Relaxed structures from a DFT study of the reaction SiH3CH3(g) → SiH3* + CH3* (dissociative adsorption) at the two atoms of the upper terrace's last dimer (bare Si and bare Si) on otherwise H-covered Si(001)-2×1 with rebonded SB steps

They can include metastable forms and reference structures, such as a clean host or a free molecule. Learned potentials proposed many of the starting structures, and made any amorphous part.

A slab (CH96Si205), relaxed in r2SCAN+rVV10 with the first 128 atoms held:
302
Lattice="15.3748 0 0 0 30.7495 0 0 0 25" pbc="T T F"
H 1.922 0.789 6
H 5.766 0.789 6
H 9.609 0.789 6
H 13.453 0.789 6
H 1.922 3.055 6
H 5.766 3.055 6
H 9.609 3.055 6
H 13.453 3.055 6
H 1.922 4.633 6
H 5.766 4.633 6
H 9.609 4.633 6
H 13.453 4.633 6
H 1.922 6.899 6
H 5.766 6.899 6
H 9.609 6.899 6
H 13.453 6.899 6
H 1.922 8.476 6
H 5.766 8.476 6
H 9.609 8.476 6
H 13.453 8.476 6
H 1.922 10.742 6
H 5.766 10.742 6
H 9.609 10.742 6
H 13.453 10.742 6
H 1.922 12.32 6
H 5.766 12.32 6
H 9.609 12.32 6
H 13.453 12.32 6
H 1.922 14.586 6
H 5.766 14.586 6
H 9.609 14.586 6
H 13.453 14.586 6
H 1.922 16.164 6
H 5.766 16.164 6
H 9.609 16.164 6
H 13.453 16.164 6
H 1.922 18.43 6
H 5.766 18.43 6
H 9.609 18.43 6
H 13.453 18.43 6
H 1.922 20.007 6
H 5.766 20.007 6
H 9.609 20.007 6
H 13.453 20.007 6
H 1.922 22.273 6
H 5.766 22.273 6
H 9.609 22.273 6
H 13.453 22.273 6
H 1.922 23.851 6
H 5.766 23.851 6
H 9.609 23.851 6
H 13.453 23.851 6
H 1.922 26.117 6
H 5.766 26.117 6
H 9.609 26.117 6
H 13.453 26.117 6
H 1.922 27.695 6
H 5.766 27.695 6
H 9.609 27.695 6
H 13.453 27.695 6
H 1.922 29.961 6
H 5.766 29.961 6
H 9.609 29.961 6
H 13.453 29.961 6
Si 1.922 1.922 6.968
Si 5.766 1.922 6.968
Si 9.609 1.922 6.968
Si 13.453 1.922 6.968
Si 1.922 5.766 6.968
Si 5.766 5.766 6.968
Si 9.609 5.766 6.968
Si 13.453 5.766 6.968
Si 1.922 9.609 6.968
Si 5.766 9.609 6.968
Si 9.609 9.609 6.968
Si 13.453 9.609 6.968
Si 1.922 13.453 6.968
Si 5.766 13.453 6.968
Si 9.609 13.453 6.968
Si 13.453 13.453 6.968
Si 1.922 17.297 6.968
Si 5.766 17.297 6.968
Si 9.609 17.297 6.968
Si 13.453 17.297 6.968
Si 1.922 21.14 6.968
Si 5.766 21.14 6.968
Si 9.609 21.14 6.968
Si 13.453 21.14 6.968
Si 1.922 24.984 6.968
Si 5.766 24.984 6.968
Si 9.609 24.984 6.968
Si 13.453 24.984 6.968
Si 1.922 28.828 6.968
Si 5.766 28.828 6.968
Si 9.609 28.828 6.968
Si 13.453 28.828 6.968
Si 0 1.922 8.327
Si 3.844 1.922 8.327
Si 7.687 1.922 8.327
Si 11.531 1.922 8.327
Si 0 5.766 8.327
Si 3.844 5.766 8.327
Si 7.687 5.766 8.327
Si 11.531 5.766 8.327
Si 0 9.609 8.327
Si 3.844 9.609 8.327
Si 7.687 9.609 8.327
Si 11.531 9.609 8.327
Si 0 13.453 8.327
Si 3.844 13.453 8.327
Si 7.687 13.453 8.327
Si 11.531 13.453 8.327
Si 0 17.297 8.327
Si 3.844 17.297 8.327
Si 7.687 17.297 8.327
Si 11.531 17.297 8.327
Si 0 21.14 8.327
Si 3.844 21.14 8.327
Si 7.687 21.14 8.327
Si 11.531 21.14 8.327
Si 0 24.984 8.327
Si 3.844 24.984 8.327
Si 7.687 24.984 8.327
Si 11.531 24.984 8.327
Si 0 28.828 8.327
Si 3.844 28.828 8.327
Si 7.687 28.828 8.327
Si 11.531 28.828 8.327
Si 0 3.844 9.63
Si 3.844 3.844 9.63
Si 7.688 3.844 9.63
Si 11.531 3.844 9.63
Si 3.859 11.526 9.616
Si 7.659 11.524 9.612
Si 11.542 11.527 9.617
Si 15.348 11.526 9.616
Si 3.864 26.91 9.616
Si 7.668 26.911 9.616
Si 11.551 26.911 9.615
Si 15.356 26.911 9.615
Si 3.872 15.38 9.671
Si 7.671 15.379 9.673
Si 11.56 15.381 9.668
Si 15.35 15.381 9.668
Si 3.876 19.219 9.711
Si 7.653 19.22 9.709
Si 11.564 19.22 9.709
Si 15.339 19.218 9.712
Si 3.87 23.056 9.669
Si 7.663 23.056 9.669
Si 11.556 23.057 9.668
Si 15.35 23.057 9.668
Si 3.844 7.717 9.793
Si 7.689 7.718 9.795
Si 11.536 7.717 9.793
Si 15.372 7.718 9.795
Si 3.846 30.719 9.794
Si 7.686 30.719 9.794
Si 11.533 30.719 9.794
Si 15.373 30.719 9.794
Si 1.922 3.843 10.944
Si 5.766 3.843 10.944
Si 9.61 3.843 10.944
Si 13.453 3.843 10.945
Si 1.917 11.496 10.868
Si 9.594 11.492 10.865
Si 1.922 26.94 10.869
Si 9.61 26.942 10.869
Si 5.761 11.579 10.96
Si 13.445 11.578 10.959
Si 1.923 15.383 10.952
Si 9.619 15.383 10.96
Si 1.921 19.219 11.005
Si 9.608 19.229 11
Si 1.922 23.056 10.952
Si 9.61 23.06 10.953
Si 5.766 26.857 10.958
Si 13.454 26.858 10.957
Si 5.772 15.427 11.076
Si 13.455 15.43 11.073
Si 5.767 23.009 11.074
Si 13.454 23.01 11.072
Si 1.922 7.757 11.234
Si 5.765 7.772 11.24
Si 9.616 7.756 11.233
Si 13.453 7.779 11.247
Si 5.765 19.22 11.174
Si 13.449 19.217 11.177
Si 1.922 30.679 11.234
Si 5.766 30.659 11.244
Si 9.61 30.68 11.234
Si 13.453 30.659 11.245
Si 1.913 13.394 12.158
Si 9.63 13.391 12.167
Si 1.923 25.043 12.161
Si 9.611 25.046 12.161
Si 5.762 13.47 12.345
Si 13.439 13.471 12.335
Si 1.919 17.27 12.304
Si 9.635 17.28 12.3
Si 1.922 21.168 12.304
Si 9.613 21.173 12.304
Si 5.768 24.967 12.339
Si 13.453 24.967 12.337
Si 1.922 2.009 12.428
Si 5.766 2.003 12.426
Si 9.61 2.009 12.428
Si 13.453 2.003 12.426
Si 1.922 5.677 12.428
Si 5.766 5.682 12.426
Si 9.611 5.676 12.428
Si 13.453 5.684 12.426
Si 1.919 9.848 12.525
Si 9.633 9.845 12.521
Si 1.922 28.588 12.525
Si 9.61 28.59 12.525
Si 5.763 9.871 12.555
Si 13.448 9.88 12.562
Si 5.763 17.273 12.556
Si 13.437 17.272 12.56
Si 5.769 21.164 12.56
Si 13.451 21.166 12.553
Si 5.766 28.558 12.559
Si 13.454 28.558 12.559
Si -0.001 2.638 13.641
Si 3.846 2.638 13.641
Si 7.687 2.638 13.641
Si 11.533 2.637 13.642
Si 3.845 5.048 13.641
Si 7.687 5.049 13.64
Si 11.534 5.048 13.642
Si 15.373 5.049 13.641
Si 0.05 13.133 13.559
Si 3.772 13.132 13.567
Si 7.751 13.081 13.558
Si 11.468 13.176 13.593
Si 0.063 25.304 13.566
Si 3.782 25.303 13.567
Si 7.752 25.308 13.568
Si 11.47 25.304 13.567
Si 0.02 10.635 13.735
Si 3.819 10.632 13.736
Si 7.722 10.594 13.722
Si 11.518 10.667 13.744
Si 0.024 27.802 13.736
Si 3.821 27.802 13.736
Si 7.712 27.805 13.735
Si 11.508 27.803 13.736
Si 11.411 17.126 13.825
Si 0.105 17.184 13.796
Si 3.725 17.183 13.808
Si 7.812 17.227 13.789
Si 0.114 21.257 13.801
Si 3.728 21.257 13.803
Si 7.809 21.266 13.806
Si 11.418 21.254 13.805
Si 8.67 15.075 14.589
Si 0.687 15.069 14.888
Si 3.102 15.069 14.891
Si 0.711 23.37 14.899
Si 3.132 23.37 14.9
Si 8.404 23.377 14.901
Si 10.824 23.37 14.9
H 0 2.112 15.039
H 3.845 2.112 15.039
H 7.687 2.113 15.039
H 11.532 2.11 15.039
H 0 5.575 15.039
H 3.845 5.575 15.039
H 7.687 5.575 15.038
H 11.532 5.574 15.04
Si 0.708 19.218 14.978
Si 3.123 19.221 14.982
Si 8.43 19.239 14.985
Si 10.844 19.203 14.974
H 0.04 10.148 15.146
H 3.807 10.145 15.148
H 7.729 10.132 15.143
H 11.488 10.144 15.143
Si 10.958 15.064 15.102
H 0.04 28.294 15.146
H 3.805 28.293 15.146
H 7.727 28.297 15.145
H 11.492 28.295 15.145
H 5.734 13.12 16.086
H 0.216 15.068 16.306
H 3.551 15.064 16.317
H 8.06 15.052 16.345
H 0.228 23.369 16.313
H 3.616 23.369 16.314
H 7.918 23.375 16.314
H 11.308 23.373 16.313
H 0.217 19.218 16.388
H 3.614 19.221 16.393
H 7.918 19.211 16.389
H 11.32 19.224 16.39
H 5.94 16.156 16.546
C 5.988 13.401 17.11
Si 6.754 15.087 17.164
H 6.67 12.652 17.517
H 5.068 13.385 17.699
H 7.22 15.484 18.514

A slab (CH96Si205), relaxed in r2SCAN+rVV10 with the first 128 atoms held:
302
Lattice="15.3748 0 0 0 30.7495 0 0 0 25" pbc="T T F"
H 1.922 0.789 6
H 5.766 0.789 6
H 9.609 0.789 6
H 13.453 0.789 6
H 1.922 3.055 6
H 5.766 3.055 6
H 9.609 3.055 6
H 13.453 3.055 6
H 1.922 4.633 6
H 5.766 4.633 6
H 9.609 4.633 6
H 13.453 4.633 6
H 1.922 6.899 6
H 5.766 6.899 6
H 9.609 6.899 6
H 13.453 6.899 6
H 1.922 8.476 6
H 5.766 8.476 6
H 9.609 8.476 6
H 13.453 8.476 6
H 1.922 10.742 6
H 5.766 10.742 6
H 9.609 10.742 6
H 13.453 10.742 6
H 1.922 12.32 6
H 5.766 12.32 6
H 9.609 12.32 6
H 13.453 12.32 6
H 1.922 14.586 6
H 5.766 14.586 6
H 9.609 14.586 6
H 13.453 14.586 6
H 1.922 16.164 6
H 5.766 16.164 6
H 9.609 16.164 6
H 13.453 16.164 6
H 1.922 18.43 6
H 5.766 18.43 6
H 9.609 18.43 6
H 13.453 18.43 6
H 1.922 20.007 6
H 5.766 20.007 6
H 9.609 20.007 6
H 13.453 20.007 6
H 1.922 22.273 6
H 5.766 22.273 6
H 9.609 22.273 6
H 13.453 22.273 6
H 1.922 23.851 6
H 5.766 23.851 6
H 9.609 23.851 6
H 13.453 23.851 6
H 1.922 26.117 6
H 5.766 26.117 6
H 9.609 26.117 6
H 13.453 26.117 6
H 1.922 27.695 6
H 5.766 27.695 6
H 9.609 27.695 6
H 13.453 27.695 6
H 1.922 29.961 6
H 5.766 29.961 6
H 9.609 29.961 6
H 13.453 29.961 6
Si 1.922 1.922 6.968
Si 5.766 1.922 6.968
Si 9.609 1.922 6.968
Si 13.453 1.922 6.968
Si 1.922 5.766 6.968
Si 5.766 5.766 6.968
Si 9.609 5.766 6.968
Si 13.453 5.766 6.968
Si 1.922 9.609 6.968
Si 5.766 9.609 6.968
Si 9.609 9.609 6.968
Si 13.453 9.609 6.968
Si 1.922 13.453 6.968
Si 5.766 13.453 6.968
Si 9.609 13.453 6.968
Si 13.453 13.453 6.968
Si 1.922 17.297 6.968
Si 5.766 17.297 6.968
Si 9.609 17.297 6.968
Si 13.453 17.297 6.968
Si 1.922 21.14 6.968
Si 5.766 21.14 6.968
Si 9.609 21.14 6.968
Si 13.453 21.14 6.968
Si 1.922 24.984 6.968
Si 5.766 24.984 6.968
Si 9.609 24.984 6.968
Si 13.453 24.984 6.968
Si 1.922 28.828 6.968
Si 5.766 28.828 6.968
Si 9.609 28.828 6.968
Si 13.453 28.828 6.968
Si 0 1.922 8.327
Si 3.844 1.922 8.327
Si 7.687 1.922 8.327
Si 11.531 1.922 8.327
Si 0 5.766 8.327
Si 3.844 5.766 8.327
Si 7.687 5.766 8.327
Si 11.531 5.766 8.327
Si 0 9.609 8.327
Si 3.844 9.609 8.327
Si 7.687 9.609 8.327
Si 11.531 9.609 8.327
Si 0 13.453 8.327
Si 3.844 13.453 8.327
Si 7.687 13.453 8.327
Si 11.531 13.453 8.327
Si 0 17.297 8.327
Si 3.844 17.297 8.327
Si 7.687 17.297 8.327
Si 11.531 17.297 8.327
Si 0 21.14 8.327
Si 3.844 21.14 8.327
Si 7.687 21.14 8.327
Si 11.531 21.14 8.327
Si 0 24.984 8.327
Si 3.844 24.984 8.327
Si 7.687 24.984 8.327
Si 11.531 24.984 8.327
Si 0 28.828 8.327
Si 3.844 28.828 8.327
Si 7.687 28.828 8.327
Si 11.531 28.828 8.327
Si 0 3.844 9.63
Si 3.844 3.844 9.63
Si 7.688 3.844 9.63
Si 11.531 3.844 9.63
Si 3.858 11.526 9.616
Si 7.66 11.524 9.612
Si 11.542 11.528 9.619
Si 15.348 11.526 9.616
Si 3.864 26.911 9.616
Si 7.669 26.911 9.616
Si 11.551 26.911 9.615
Si 15.356 26.911 9.615
Si 3.87 15.38 9.67
Si 7.671 15.379 9.672
Si 11.559 15.38 9.67
Si 15.349 15.381 9.669
Si 3.874 19.219 9.709
Si 7.654 19.219 9.709
Si 11.565 19.22 9.709
Si 15.338 19.217 9.713
Si 3.869 23.057 9.668
Si 7.664 23.057 9.668
Si 11.558 23.057 9.667
Si 15.351 23.057 9.668
Si 3.844 7.717 9.792
Si 7.689 7.718 9.795
Si 11.536 7.717 9.793
Si 15.371 7.718 9.795
Si 3.846 30.719 9.794
Si 7.686 30.719 9.794
Si 11.533 30.719 9.794
Si 15.373 30.719 9.794
Si 1.922 3.843 10.944
Si 5.766 3.842 10.944
Si 9.61 3.843 10.944
Si 13.453 3.844 10.945
Si 1.916 11.496 10.868
Si 9.594 11.494 10.868
Si 1.922 26.94 10.869
Si 9.61 26.943 10.869
Si 5.761 11.577 10.956
Si 13.446 11.58 10.961
Si 1.922 15.38 10.953
Si 9.617 15.382 10.962
Si 1.921 19.217 11.006
Si 9.61 19.228 11.001
Si 1.922 23.056 10.953
Si 9.612 23.062 10.95
Si 5.766 26.858 10.957
Si 13.454 26.858 10.958
Si 5.771 15.426 11.073
Si 13.455 15.429 11.077
Si 5.766 23.011 11.071
Si 13.454 23.009 11.072
Si 1.921 7.757 11.233
Si 5.764 7.771 11.238
Si 9.616 7.756 11.233
Si 13.453 7.78 11.247
Si 5.764 19.222 11.17
Si 13.449 19.213 11.181
Si 1.922 30.679 11.234
Si 5.766 30.66 11.244
Si 9.61 30.68 11.234
Si 13.453 30.659 11.245
Si 1.916 13.392 12.16
Si 9.629 13.392 12.173
Si 1.923 25.043 12.161
Si 9.611 25.047 12.16
Si 5.759 13.468 12.34
Si 13.44 13.471 12.341
Si 1.919 17.268 12.305
Si 9.64 17.28 12.302
Si 1.922 21.167 12.304
Si 9.617 21.175 12.299
Si 5.767 24.968 12.338
Si 13.454 24.967 12.337
Si 1.922 2.009 12.428
Si 5.766 2.003 12.426
Si 9.61 2.01 12.428
Si 13.453 2.003 12.426
Si 1.922 5.677 12.428
Si 5.766 5.682 12.426
Si 9.611 5.677 12.428
Si 13.453 5.685 12.426
Si 1.918 9.847 12.524
Si 9.632 9.845 12.522
Si 5.761 17.274 12.55
Si 1.922 28.588 12.525
Si 9.611 28.591 12.525
Si 5.761 9.869 12.552
Si 13.448 9.881 12.563
Si 13.436 17.268 12.568
Si 5.767 21.166 12.554
Si 13.453 21.165 12.555
Si 5.766 28.559 12.559
Si 13.454 28.558 12.559
Si -0.001 2.638 13.641
Si 3.845 2.638 13.641
Si 7.687 2.638 13.641
Si 11.533 2.637 13.642
Si 3.845 5.049 13.641
Si 7.687 5.05 13.64
Si 11.534 5.048 13.642
Si 15.373 5.049 13.641
Si 0.054 13.133 13.563
Si 3.775 13.126 13.565
Si 7.741 13.077 13.557
Si 11.466 13.177 13.599
Si 0.063 25.303 13.567
Si 3.782 25.304 13.567
Si 7.752 25.309 13.566
Si 11.47 25.304 13.567
Si 0.021 10.635 13.735
Si 3.819 10.628 13.734
Si 7.719 10.588 13.722
Si 11.517 10.667 13.745
Si 0.024 27.802 13.736
Si 3.821 27.803 13.736
Si 7.712 27.806 13.735
Si 11.508 27.803 13.736
Si 11.408 17.116 13.836
Si 0.109 17.179 13.802
Si 3.727 17.179 13.806
Si 7.808 17.228 13.779
Si 0.115 21.256 13.803
Si 3.73 21.257 13.803
Si 7.808 21.273 13.793
Si 11.418 21.253 13.806
Si 8.648 15.068 14.603
Si 0.702 15.066 14.897
Si 3.121 15.061 14.892
Si 0.712 23.369 14.9
Si 3.132 23.37 14.9
Si 8.403 23.378 14.898
Si 10.823 23.369 14.899
H 0 2.112 15.039
H 3.845 2.112 15.039
H 7.687 2.113 15.039
H 11.532 2.11 15.039
H 0 5.575 15.039
H 3.845 5.575 15.039
H 7.687 5.576 15.038
H 11.532 5.573 15.04
Si 0.711 19.216 14.979
Si 3.127 19.219 14.979
Si 10.84 19.201 14.973
Si 8.426 19.25 14.969
H 0.041 10.145 15.146
H 3.806 10.138 15.144
H 7.727 10.124 15.141
H 11.489 10.141 15.143
Si 10.946 15.053 15.123
H 0.04 28.293 15.146
H 3.805 28.293 15.146
H 7.727 28.297 15.145
H 11.493 28.295 15.145
H 7.818 14.999 16.24
H 0.231 15.067 16.314
H 3.594 15.05 16.31
H 0.229 23.369 16.314
H 3.617 23.369 16.313
H 7.915 23.37 16.31
H 11.305 23.372 16.314
H 0.224 19.218 16.391
H 3.623 19.216 16.39
H 7.904 19.248 16.37
H 11.303 19.227 16.395
H 5.917 17.292 16.53
H 8.913 16.907 17.257
Si 7.788 15.971 17.449
C 6.122 16.783 17.474
H 5.329 16.056 17.652
H 6.089 17.531 18.269
H 8.038 15.066 18.595

A slab (CH96Si205), relaxed in r2SCAN+rVV10 with the first 128 atoms held:
302
Lattice="15.3748 0 0 0 30.7495 0 0 0 25" pbc="T T F"
H 1.922 0.789 6
H 5.766 0.789 6
H 9.609 0.789 6
H 13.453 0.789 6
H 1.922 3.055 6
H 5.766 3.055 6
H 9.609 3.055 6
H 13.453 3.055 6
H 1.922 4.633 6
H 5.766 4.633 6
H 9.609 4.633 6
H 13.453 4.633 6
H 1.922 6.899 6
H 5.766 6.899 6
H 9.609 6.899 6
H 13.453 6.899 6
H 1.922 8.476 6
H 5.766 8.476 6
H 9.609 8.476 6
H 13.453 8.476 6
H 1.922 10.742 6
H 5.766 10.742 6
H 9.609 10.742 6
H 13.453 10.742 6
H 1.922 12.32 6
H 5.766 12.32 6
H 9.609 12.32 6
H 13.453 12.32 6
H 1.922 14.586 6
H 5.766 14.586 6
H 9.609 14.586 6
H 13.453 14.586 6
H 1.922 16.164 6
H 5.766 16.164 6
H 9.609 16.164 6
H 13.453 16.164 6
H 1.922 18.43 6
H 5.766 18.43 6
H 9.609 18.43 6
H 13.453 18.43 6
H 1.922 20.007 6
H 5.766 20.007 6
H 9.609 20.007 6
H 13.453 20.007 6
H 1.922 22.273 6
H 5.766 22.273 6
H 9.609 22.273 6
H 13.453 22.273 6
H 1.922 23.851 6
H 5.766 23.851 6
H 9.609 23.851 6
H 13.453 23.851 6
H 1.922 26.117 6
H 5.766 26.117 6
H 9.609 26.117 6
H 13.453 26.117 6
H 1.922 27.695 6
H 5.766 27.695 6
H 9.609 27.695 6
H 13.453 27.695 6
H 1.922 29.961 6
H 5.766 29.961 6
H 9.609 29.961 6
H 13.453 29.961 6
Si 1.922 1.922 6.968
Si 5.766 1.922 6.968
Si 9.609 1.922 6.968
Si 13.453 1.922 6.968
Si 1.922 5.766 6.968
Si 5.766 5.766 6.968
Si 9.609 5.766 6.968
Si 13.453 5.766 6.968
Si 1.922 9.609 6.968
Si 5.766 9.609 6.968
Si 9.609 9.609 6.968
Si 13.453 9.609 6.968
Si 1.922 13.453 6.968
Si 5.766 13.453 6.968
Si 9.609 13.453 6.968
Si 13.453 13.453 6.968
Si 1.922 17.297 6.968
Si 5.766 17.297 6.968
Si 9.609 17.297 6.968
Si 13.453 17.297 6.968
Si 1.922 21.14 6.968
Si 5.766 21.14 6.968
Si 9.609 21.14 6.968
Si 13.453 21.14 6.968
Si 1.922 24.984 6.968
Si 5.766 24.984 6.968
Si 9.609 24.984 6.968
Si 13.453 24.984 6.968
Si 1.922 28.828 6.968
Si 5.766 28.828 6.968
Si 9.609 28.828 6.968
Si 13.453 28.828 6.968
Si 0 1.922 8.327
Si 3.844 1.922 8.327
Si 7.687 1.922 8.327
Si 11.531 1.922 8.327
Si 0 5.766 8.327
Si 3.844 5.766 8.327
Si 7.687 5.766 8.327
Si 11.531 5.766 8.327
Si 0 9.609 8.327
Si 3.844 9.609 8.327
Si 7.687 9.609 8.327
Si 11.531 9.609 8.327
Si 0 13.453 8.327
Si 3.844 13.453 8.327
Si 7.687 13.453 8.327
Si 11.531 13.453 8.327
Si 0 17.297 8.327
Si 3.844 17.297 8.327
Si 7.687 17.297 8.327
Si 11.531 17.297 8.327
Si 0 21.14 8.327
Si 3.844 21.14 8.327
Si 7.687 21.14 8.327
Si 11.531 21.14 8.327
Si 0 24.984 8.327
Si 3.844 24.984 8.327
Si 7.687 24.984 8.327
Si 11.531 24.984 8.327
Si 0 28.828 8.327
Si 3.844 28.828 8.327
Si 7.687 28.828 8.327
Si 11.531 28.828 8.327
Si 0 3.843 9.63
Si 3.844 3.843 9.63
Si 7.688 3.843 9.63
Si 11.531 3.843 9.63
Si 3.863 11.526 9.615
Si 7.67 11.525 9.615
Si 11.549 11.525 9.615
Si 15.356 11.526 9.615
Si 3.863 26.911 9.615
Si 7.668 26.911 9.615
Si 11.551 26.911 9.615
Si 15.356 26.911 9.615
Si 3.872 15.381 9.672
Si 7.671 15.38 9.675
Si 11.548 15.38 9.674
Si 15.347 15.381 9.672
Si 3.876 19.219 9.711
Si 7.654 19.221 9.708
Si 11.564 19.221 9.708
Si 15.342 19.219 9.711
Si 3.868 23.057 9.669
Si 7.662 23.057 9.668
Si 11.556 23.057 9.668
Si 15.35 23.057 9.669
Si 0 7.715 9.791
Si 3.844 7.715 9.791
Si 7.686 7.716 9.793
Si 11.533 7.716 9.793
Si 3.845 30.719 9.794
Si 7.685 30.719 9.794
Si 11.533 30.719 9.794
Si 15.373 30.719 9.794
Si 1.922 3.843 10.944
Si 5.766 3.841 10.944
Si 9.609 3.84 10.944
Si 13.453 3.841 10.944
Si 1.922 11.496 10.869
Si 9.61 11.482 10.868
Si 1.922 26.94 10.869
Si 9.609 26.946 10.867
Si 5.766 11.574 10.956
Si 13.452 11.574 10.956
Si 1.922 15.381 10.954
Si 9.609 15.373 10.978
Si 1.922 19.219 11.007
Si 9.609 19.233 11.001
Si 1.922 23.057 10.953
Si 9.609 23.066 10.95
Si 5.765 26.859 10.957
Si 13.453 26.859 10.957
Si 5.772 15.429 11.079
Si 13.446 15.429 11.078
Si 5.765 23.013 11.072
Si 13.453 23.013 11.072
Si 9.61 7.748 11.234
Si 1.922 7.755 11.233
Si 5.762 7.769 11.238
Si 13.457 7.769 11.238
Si 5.766 19.224 11.174
Si 13.452 19.224 11.174
Si 1.922 30.679 11.233
Si 5.765 30.66 11.244
Si 9.609 30.682 11.232
Si 13.454 30.66 11.244
Si 1.922 13.392 12.161
Si 9.609 13.377 12.183
Si 1.922 25.044 12.161
Si 9.609 25.051 12.159
Si 5.759 13.466 12.339
Si 13.459 13.465 12.338
Si 1.922 17.27 12.304
Si 9.608 17.282 12.31
Si 1.922 21.169 12.304
Si 9.609 21.18 12.3
Si 5.766 24.97 12.338
Si 13.453 24.97 12.338
Si 1.922 2.009 12.428
Si 5.765 2.002 12.426
Si 9.609 2.008 12.429
Si 13.453 2.002 12.426
Si 1.922 5.676 12.429
Si 5.765 5.681 12.426
Si 9.609 5.671 12.427
Si 13.453 5.681 12.426
Si 1.922 9.846 12.523
Si 9.61 9.83 12.522
Si 5.758 9.865 12.549
Si 13.461 9.865 12.548
Si 1.922 28.589 12.525
Si 9.609 28.594 12.522
Si 5.762 17.279 12.56
Si 13.457 17.279 12.559
Si 5.767 21.171 12.557
Si 13.452 21.171 12.557
Si 5.764 28.561 12.557
Si 13.454 28.561 12.557
Si -0.001 2.637 13.642
Si 3.845 2.637 13.642
Si 7.685 2.636 13.642
Si 11.533 2.636 13.642
Si -0.001 5.048 13.642
Si 3.845 5.048 13.642
Si 7.686 5.047 13.641
Si 11.533 5.047 13.641
Si 0.065 13.129 13.568
Si 3.778 13.129 13.569
Si 7.732 13.081 13.568
Si 11.487 13.082 13.569
Si 0.062 25.305 13.567
Si 3.782 25.305 13.567
Si 7.75 25.316 13.565
Si 11.468 25.316 13.565
Si 0.024 10.629 13.733
Si 3.82 10.629 13.735
Si 7.699 10.593 13.733
Si 11.521 10.593 13.733
Si 0.024 27.804 13.736
Si 3.82 27.804 13.736
Si 7.711 27.811 13.733
Si 11.507 27.81 13.733
Si 0.118 17.183 13.806
Si 3.725 17.183 13.807
Si 7.798 17.233 13.815
Si 11.421 17.234 13.813
Si 0.115 21.259 13.804
Si 3.728 21.259 13.804
Si 7.805 21.283 13.803
Si 11.413 21.284 13.802
Si 8.473 15.085 14.691
Si 10.742 15.086 14.691
Si 0.712 15.066 14.9
Si 3.132 15.066 14.901
Si 0.712 23.372 14.901
Si 3.132 23.372 14.901
Si 8.4 23.392 14.901
Si 10.819 23.391 14.901
H 0 2.111 15.039
H 3.844 2.111 15.039
H 7.686 2.11 15.039
H 11.533 2.109 15.039
H -0.001 5.574 15.039
H 3.845 5.574 15.039
H 7.687 5.575 15.039
H 11.532 5.574 15.039
Si 0.714 19.222 14.982
Si 3.129 19.222 14.982
Si 8.403 19.265 14.996
Si 10.816 19.265 14.994
H 0.036 10.137 15.143
H 3.806 10.136 15.144
H 7.704 10.103 15.142
H 11.518 10.101 15.142
H 0.039 28.296 15.145
H 3.804 28.296 15.145
H 7.727 28.302 15.143
H 11.491 28.302 15.143
H 9.68 12.019 15.892
H 0.228 15.065 16.313
H 3.616 15.066 16.314
H 0.227 23.371 16.314
H 3.616 23.371 16.314
H 7.911 23.386 16.312
H 11.309 23.385 16.312
H 0.22 19.221 16.392
H 3.622 19.221 16.392
H 7.906 19.258 16.404
H 11.315 19.255 16.402
Si 9.247 11.968 17.315
H 7.84 12.441 17.37
H 9.286 10.547 17.749
H 10.337 14.063 18.051
H 11.4 12.674 18.304
C 10.367 13.021 18.373
H 10.065 12.978 19.421
